First-principles data

compound  space group  method  remark  net moment [μB per atom]
Na3SiS3F  R3m, No. 160  r2SCAN  -  0.00
CeNi2Ge2  I4/mmm, No. 139  r2SCAN  -  0.00
TbPdSb2  P4/nmm, No. 129  r2SCAN  4f moments left out  0.00
BiMgAsTe4  P2_1/m, No. 11  r2SCAN+rVV10  -  0.00